[r2SCAN+rVV10//rev-vdW-DF2] Ir(CH2CHCH2)(CO)/Ir(111) adsorption system (remark: the same calculation in rev-vdW-DF2 missed its lab check): formation energy (reference phases: Ir(s), CH4(g), H2O(g), H2(g)) = 3.89 eV
[HSE06 on r2SCAN geometries] non-crystalline InGaZnO4 formed by cooling at 270 kelvin per picosecond, O atom (bonded to 2 Ga and 1 Zn; 2.97 Å from the defect) at an O vacancy holding one H (charge +1; as H on metal; the missing O was bonded to 1 Ga and 3 Zn; nearest metals Ga at 1.8 Å, Zn at 2.1 Å, Zn at 2.3 Å, Zn at 2.8 Å and Zn at 2.9 Å) (remark: such values missed their lab check; a learned potential made the glass): NQCC C_Q for ¹⁷O = 4.95 MHz
[r2SCAN-D4//ωB97X-D3(BJ)] gas-phase dissociative ionization e⁻ + Rh(MeCp)(C4H6) → Rh(C4H6) + MeCp⁺ + 2 e⁻, ligand: butadiene (remark: not checked against measurements; a ground state's spin is unsure): 0 K thermochemical threshold energy = 12.20 eV
[rev-vdW-DF2] SiBrN(CH3)2 adsorbed on Si-terminated TiSi(210) (axes b < c < a) (remark: this method missed its lab check): E_form relative to CH4, NH3, SiH4, HBr and H2 gases = -0.82 eV
[r2SCAN+rVV10] amorphous Al2O3 with 7.2 OH per nm², reaction [C2H3O2]* + Mo(CO)6 → [C2H3O2]Mo(CO)5* + CO at a full inhibitor layer of acetic acid (bound by AcOH + OH* → C2H3O2* + H2O; 5.4 per nm²), 1.11 nm² cell (remark: one patch of a glass that a learned potential made; the reference layer relaxed to a lower form; the slab has a lower form): Bader partial charge on the reacting O atom in the transition-state structure = -1.26 e, Bader partial charge on the reacting Mo atom in the transition-state structure = 1.44 e, Bader partial charge on the reacting C atom in the transition-state structure = 1.18 e
[r2SCAN] β-Si3N4, niobium on the silicon site (Nb_Si), μ_tot(q = -1) = 2 μB, μ_tot(q = -2) = 1 μB (remark: from an extrapolated curve; such barriers missed their lab check, and real ones can be far lower): classical h⁺ capture barrier (CCD curve crossing, q_initial = -2) = 2.36 eV
[transition-state theory on r2SCAN+rVV10] pristine Ru(0001), reaction Ru(EtCp)2 → C14H17Ru* + H* (by C-H scission; Ru(EtCp)2 = bis(ethylcyclopentadienyl)ruthenium) at a full inhibitor layer of iodoethane (bound by EtI → C2H4* + I* + ½ H2; 2.5 per nm²), 1.57 nm² supercell, gas pressure 10 Pa (remark: not checked against measurements; the inhibitors move aside, over an unknown barrier; with estimated vibrations): Arrhenius E_a of the reaction from the adsorbed state at 250 °C = 0.99 eV, log10 of the pre-exponential factor for the reaction from the adsorbed state in s⁻¹ at 250 °C = 12.8, log10 of the surface reaction rate constant relative to the adsorbed state, k in s⁻¹, T = 250 °C = 3.3, decadic logarithm of the reverse reaction rate constant, k in s⁻¹, at 250 °C = 9.1, log10 of the reaction probability per surface collision at 250 °C = -6.6
[PBEsol ΔSCF on r2SCAN+rVV10 geometries] α-cristobalite SiO2(101) surface with 4.9 single silanol groups per nm², In atom (in C6H20InN3; bonded to 3 N, and to 2 O of the surface) of reacted In(NMe2)3 (turned into C6H20InN3 (with H2 from the slab, on O)), areal coverage of 0.61 per square nanometer (remark: not checked against measurements; other products may be lower): core-level In 3d5/2 binding-energy shift (relative to In bonded to 3 N in gaseous In(NMe2)3) = 0.49 eV
[rev-vdW-DF2 on r2SCAN+rVV10 geometries] one Mo atom on free-standing pristine monolayer 1H-WSe2, at 2% biaxial tension (remark: the same calculation in r2SCAN+rVV10 missed its lab check): depth of the deepest binding site below the free-atom energy (positive if bound) = 2.80 eV
[RPBE on r2SCAN geometries] Ta2C [P-3m1], ruthenium interstitial migration (remark: not checked against measurements; a lower, disordered structure isn't counted): migration barrier within the (001) plane = 2.34 eV, activation energy for migration in three dimensions = 3.00 eV, dissolution energy of Ru at the rate-limiting saddle point (reference: bulk ruthenium) = 8.56 eV
[r2SCAN] monoclinic (P21/c) Hf0.5Zr0.5O2 with uncompensated vacancies on 1.56% of the O sites, clamped to the polar phase's (001) plane at 0% biaxial strain, in its own lowest orientation, one quasi-random Hf16Zr16O63 cell (remark: not checked against measurements): tr(ε^S)/3 (static, relative) = 18.9, zero-frequency out-of-plane permittivity, strain-clamped, with the long axis along the film normal and an in-plane twofold axis = 15.7, orientationally averaged ε_∞ = 4.90, lowest eigenvalue of the clamped static dielectric tensor = 15.3, intermediate principal static dielectric constant at constant strain = 20.3, largest eigenvalue of the static dielectric tensor at fixed strain = 21.1
[a collision-limit estimate on ωB97M(2)//PBE0-D3(BJ) with Lindemann falloff] gas-phase reaction WO2I2 → WO2I + I (remark: not checked against measurements): decadic logarithm of the maximum rate coefficient in s⁻¹ at 300 °C in 100 Pa of N2 = -13.4
[PBE0-D3(BJ)//ωB97X-D3(BJ)] dissociative ionization of gas-phase OsOF4 by electron impact to give OsF4⁺ + O + 2e⁻ (remark: not checked against measurements; a ground state's spin is unsure): 0 K thermochemical threshold energy = 15.72 eV
[PBE0-D3(BJ)//ωB97X-D3(BJ)] ZrF2(NH2)⁻ formation by electron attachment to gas-phase ZrF3(NH2) with loss of a neutral fluorine atom (remark: not checked against measurements): 0 K thermochemical threshold energy = 6.00 eV
[r2SCAN-D4//PBE0-D3(BJ)] gas-phase reaction SnH3(NEt2) → SnH3(NHEt) + C2H4 (remark: not checked against measurements): 298 K reaction enthalpy = 78.3 kJ mol⁻¹
[RPBE//r2SCAN+rVV10] α-AlF3(01-12) (CN = 5 site), ligand transfer F* + BBr3 → Br* + BFBr2, which hands Br to a top Al atom (originally bonded to 5 F), 1.92 nm² surface cell (remark: r2SCAN+rVV10 missed its lab check on barriers; a lower path may exist): E_a from the adsorbed state = 0.37 eV, apparent activation barrier relative to the separated reactants = 0.64 eV, energy barrier of the back reaction from the adsorbed products = 0.60 eV
[ωB97X-D3(BJ)] transition state (TS) of NH3(g) + cyclo[OSiH2OSiH2OSiH2](g) → NH2SiH2OSiH2OSiH2OH(g), singlet path; second reactant: a molecular model of a siloxane ring of three Si; surface modeled: silica: H···N separation in the bond undergoing cleavage = 1.11 angstrom, Mayer bond order (MBO) of the H–N bond being broken = 0.76, Si···O separation in the bond undergoing cleavage = 2.39 angstrom, Mayer bond order (MBO) of the Si–O bond being broken = 0.28, length of the forming H–O bond = 1.43 angstrom, BO_Mayer(H–O) of the forming bond = 0.23
[scalar-relativistic r2SCAN] an isolated pair of neutral Cl and Co atoms, lowest electronic state found, spin-unrestricted: ⟨S²⟩ at 0.2 Å = 0.00, ⟨S²⟩ at 0.25 Å = 0.00, ⟨S²⟩ at 0.3 Å = 6.01, ⟨S²⟩ at 0.35 Å = 0.00, ⟨S²⟩ at 0.4 Å = 0.00, ⟨S²⟩ at 0.45 Å = 0.00
[r2SCAN] diamond cubic Si [Fd-3m], N on Si's site next to interstitial O, charge 0, C1 symmetry: ⟨d(O–Si)⟩ (defect O, 2 neighbors, 64-site cell, 1 k-point) = 1.629 angstrom, ⟨d(N–Si)⟩ (defect N, 3 neighbors, 64-site cell, 1 k-point) = 1.824 angstrom, total spin magnetic moment = 1 μ_B
[ωB97M-V//PBE0-D3(BJ)] the gas-phase reaction SbH2(vinyl) → SbH + C2H4 (remark: not checked against measurements; the products need a change of spin): one-step enthalpy of the transition state relative to the reactants at 298 K = 148.6 kJ mol⁻¹, one-step activation free energy at 298 K and 1 bar = 150 kJ mol⁻¹, one-step activation free energy at 500 K and 1 bar = 150 kJ mol⁻¹, one-step activation free energy at 700 K and 1 bar = 151 kJ mol⁻¹
[rev-vdW-DF2] the reaction Si(CH3)2(CHCH2)* → Si(CH3)(CHCH2)* + CH3* on Al-terminated θ-CuAl2(001) (remark: not checked against measurements): ΔE_r (each adsorbed species calculated separately) = 0.02 eV
[r2SCAN-D4//PBE0-D3(BJ)] the gas-phase reaction Al(N(CH3)2)2(iPr-amd) → AlH(N(CH3)2)(iPr-amd) + CH3NCH2, iPr-amd: N,N'-diisopropylacetamidinate (remark: not checked against measurements): ΔH_r(T = 298 K) = 170.2 kJ mol⁻¹
[r2SCAN] amorphous In-Ga-Zn oxide (In:Ga:Zn = 1:3:2), O atom (bonded to 2 In and 1 Ga; 3.03 Å from the defect) at an O vacancy (charge 0; the missing O was bonded to 2 In, 1 Ga and 1 Zn; nearest metals In at 1.4 Å, Ga at 1.6 Å, In at 2.5 Å, Zn at 2.6 Å and Ga at 3.7 Å) (remark: such values missed their lab check; a learned potential made the glass): NQCC C_Q for ¹⁷O = 4.29 MHz, EFG tensor asymmetry = 0.62
[HSE06] HfO2 [Pca21], oxygen divacancy (Va_O–Va_O), ground-state structure at each charge state q (remark: the pair may not be bound; a doubtful electronic state; a charge isn't stable at this strain; not checked against measurements): strain-induced shift in formation energy under -2% in-plane biaxial strain on (001), q = +2, E_F = E_VBM = -15 meV
[HSE06] C vacancy near the interface of SiO2 on 4H-SiC(11-20), 0.8 Å into the 4H-SiC from interface 2, at a site bonded to 1 O + 3 Si (remark: one site in one model; a metastable level; the defect moves or rebonds away from this site; this method missed its lab check): +2/+1 trap level above the valence band edge of 4H-SiC = 2.37 eV, ε(+2/+1) relative to the conduction band minimum of 4H-SiC, measured downward = 0.76 eV, ε(+2/+1) − E_VBM, a-SiO2 = 4.48 eV, E_C − E_t (+2/+1, a-SiO2) = 2.99 eV
[HSE06] H in place of O in the a-HfO2 stack between W(110) electrodes, with an added 6.2 O/nm², 1.3 angstrom from the electrode's outer atomic plane at interface no. 1, bonding partners 1 Hf and 2 W, 8.8×10¹³ per square centimetre (remark: one site in one model; only its sign was checked against measurements): change in electron barrier height, ΔΦ_B,n (positive = higher EWF) = -0.08 eV
[scalar-relativistic ωB97M-V] Cu–Cs pair (neutral atoms, isolated), energies in the center-of-mass system, collision at zero impact parameter, lowest state found (remark: not checked against measurements): minimum approach distance at an energy of 1000 eV = 0.642 angstrom, minimum approach distance at an energy of 3000 eV = 0.4588 angstrom
[PBEsol on r2SCAN geometries] Ti [P63/mmc], copper on a lattice site (Cu_Ti) (remark: not checked against measurements): E_sol(Cu) vs. bulk Cu = 0.13 eV
[r2SCAN] ordered Hf0.5Zr0.5O2 [P-1], sulfur on the oxygen site (S_O), ordered alloy, 2i site coordinated by 1 Hf, 2 Zr and 1 O, mean distance 2.20 Å: nearest-neighbor S-O distance (charge state +6) = 1.51 angstrom, S displacement from the ideal lattice site, charge state +6 = 1.38 angstrom, nearest-neighbor S-O distance (charge state +4) = 1.65 angstrom, S displacement from the ideal lattice site, charge state +4 = 1.93 angstrom, nearest-neighbor S-O distance (charge state +2) = 1.72 angstrom, S displacement from the ideal lattice site, charge state +2 = 1.37 angstrom
[r2SCAN with HSE06 band edges] YAG (Y3Al5O12) [Ia-3d], sodium in an interstitial position (Na_i), using elemental reference phases for the atomic chemical potentials (remark: a lower state may be missing; not checked against measurements): midgap formation energy = 2.39 eV, stable charge state q at midgap E_F = 1 e
[DD-PBE0 on r2SCAN geometries] one excess Rb atom in hydrogenated a-SiN at 20 at.% H, defect charge +1, ensemble average over cells (remark: not checked against measurements; the glass is a bond-switching model; the guest binds to a flaw of the glass in some cells; a lower path may be missing): overall barrier to travel 10 Å from the most stable position = 2.54 eV
[r2SCAN with spin–orbit coupling] SrCdGe [Pnma], DFT-r2SCAN optimised structure, b_0 < a_0 < c_0 (remark: its Fermi surface is small, so slight doping could change this greatly): resistivity–mean free path product for transport along a, constant-λ approximation = 228 ×10⁻¹⁶ Ω m², ρλ along the b axis at constant λ = 173 ×10⁻¹⁶ Ω m², ρ₀λ product along c (constant mean free path approximation) = 129 ×10⁻¹⁶ Ω m², constant-mean-free-path ρλ (harmonic mean over the three principal axes) = 167 ×10⁻¹⁶ Ω m²